First-principles data

Calculations on AgInAs₂O₇ (C2/c) with r2SCAN yield a mean atomic volume of 13.6 Å3/atom.
With r2SCAN, we obtain for Ba₇Sr (Fm-3m) a mean atomic volume of 65.9 Å3/atom.
Calculations on Rb₂AgTaTe₄ (Fddd) with r2SCAN+rVV10 yield a mean atomic volume of 37.5 Å3/atom.
With r2SCAN, we obtain for Cu2PdSiS4 (I-42m) a mean atomic volume of 17.9 Å3/atom.
Calculations on ZrPtIn (P-62c) with r2SCAN yield a mean atomic volume of 19.5 Å3/atom.
With r2SCAN+U, we obtain for TlSrNpBr6 (P-31c) a mean atomic volume of 40.2 Å3/atom.
Calculations on Y₂ZnSb (Amm2) with r2SCAN+rVV10 yield a mean atomic volume of 25.1 Å3/atom.
Calculations on RbLi₂PuCl₆ (R-3) with r2SCAN+U yield a mean atomic volume of 30.4 Å3/atom.
Calculations on AuInS2 (P2/c) with r2SCAN yield a mean atomic volume of 22.6 Å3/atom.
Calculations on Ca₂TeO₅ (C2/c) with r2SCAN yield a mean atomic volume of 12.8 Å3/atom.
With r2SCAN+rVV10, we obtain for RbNp₂Cl₈ (P-1) a mean atomic volume of 25.8 Å3/atom.
Calculations on Rb₂Ag₂ZrSeS₃ (P1) with r2SCAN+rVV10 yield a mean atomic volume of 27.6 Å3/atom.